Computed values

Crystal & Symmetry & Theory & Density ρ [g/cm3] & Decomposition energy ΔE$_{d}$ (compound minus competing phases) [meV/atom] & Cohesive energy [eV/atom] \\
\hline
BaHfB$_{2}$O$_{6}$ & R$\bar{3}$c, #167 & GGA-PBE & 5.37 & -33 & 6.92 \\